| Compound | Space group | System | Method | Result | experiment |
|---|---|---|---|---|---|
| Sm3Ru2Ge4 | C2/m | - | DFT-r2SCAN | density 8.45 g/cm³; energy relative to the most stable decomposition products 19 meV per atom; DOS at the Fermi level 0.43 per eV per atom | - |
| Mg8CdBe7Te16 | I-4 | - | HSEsol | density 4.52 g/cm³; energy relative to the most stable decomposition products 40 meV per atom | - |
| As2Te3O11 | P-1 | - | r2SCAN+rVV10 | density 5.07 g/cm³; energy relative to the most stable decomposition products -13 meV per atom; energy of cohesion 4.01 eV/atom | - |
| cubic CaTiO3 | Pm-3m | - | DFT-r2SCAN | density 3.95 g/cm³; energy relative to the most stable decomposition products 66 meV per atom; energy of cohesion 6.43 eV/atom | CaTiO3 (perovskite, Pnma): density 4 g/cm³ (approximate) |
| Ca8La8Fe8Sn7RuO48 | P1 | - | HSEsol | density 6.20 g/cm³; energy relative to the most stable decomposition products 28 meV per atom | - |
| NaCdAsO4 | Pnma | - | DFT-r2SCAN | density 4.75 g/cm³; energy relative to the most stable decomposition products -55 meV per atom; energy of cohesion 3.99 eV/atom | - |
| C40 vanadium digermanide | P6_422 | - | DFT-r2SCAN | density 7.52 g/cm³; energy relative to the most stable decomposition products 95 meV per atom; energy of cohesion 4.27 eV/atom; DOS at the Fermi level 0.38 per eV per atom | - |
| Rh6In5Ga | Cmmm | - | DFT-r2SCAN | density 10.92 g/cm³; energy relative to the most stable decomposition products 24 meV per atom; energy of cohesion 4.48 eV/atom; DOS at the Fermi level 0.56 per eV per atom | - |
| Ba4Mg3Al5 | P63/mmc | - | r2SCAN+rVV10 | density 3.65 g/cm³; energy relative to the most stable decomposition products 32 meV per atom; energy of cohesion 2.97 eV/atom; DOS at the Fermi level 0.42 per eV per atom | - |
| columbite-type zinc metavanadate | - | - | r2SCAN+rVV10 | density 4.90 g/cm³; energy relative to the most stable decomposition products -19 meV per atom; energy of cohesion 5.56 eV/atom | ZnV2O6 (C2): density 4350 kg/m³, or 4.35 g/cm³ |
| YSc2SbTe3 | P2_1/m | - | r2SCAN+rVV10 | density 5.40 g/cm³; energy relative to the most stable decomposition products 52 meV per atom; energy of cohesion 4.68 eV/atom; DOS at the Fermi level 0.08 per eV per atom | - |
| Zr16Mo4C19O | R3m | spin-unpolarized | DFT-r2SCAN | density 6.94 g/cm³; energy of cohesion 7.42 eV/atom; DOS at the Fermi level 0.224 per eV per atom | - |